Calculations on the gas-phase reaction WCl5 → WCl4 + Cl with a collision-limit estimate on ωB97M(2)//PBE0-D3(BJ) (remark: not checked against measurements; spin-orbit coupling is treated only roughly) yield a maximum possible log10 k∞ at 200 °C, k∞ in s⁻¹ of -12.9, a maximum possible log10 k∞ at 300 °C, k∞ in s⁻¹ of -7.8 and a maximum possible log10 k∞ at 400 °C, k∞ in s⁻¹ of -4.2.